Computed values

We ran r2SCAN with HSE06 band edges on H_i in Cs5BiMo4O16 (space group C2/c) (at the defect's most favorable μ limit) and found that its formation energy with Fermi level in mid gap is 0.38 eV.
When Sb_Ge in orthorhombic copper cadmium germanium selenide is calculated with r2SCAN with HSE06 band edges, the zero phonon line (hole capture at charge 0) is 0.64 eV, the relaxation energy (hole capture at charge 0) is 0.14 eV, the mean phonon energy (hole capture at charge 0) is 18 meV, the lower bound on the Huang Rhys factor (hole capture at charge 0) is 7.9, the classical barrier to nonradiative capture (hole capture at charge 0) is 0.43 eV and the emission peak if radiative (hole capture at charge 0) is 0.50 eV.
When Ni_Ge in K2GeAs2 (space group Ibam) is calculated with r2SCAN+rVV10 with HSE06 band edges, the unpaired electrons (charge +1) is 1, the unpaired electrons (charge 0) is 0.00, the unpaired electrons (charge -1) is 1 and the unpaired electrons (charge -2) is 2.
We ran r2SCAN meta-GGA on an orthorhombic CZSiS(010) slab (terminated by Cu2S2 over SiS, from the bulk band edges) and found that its ionization potential is 5.09 eV.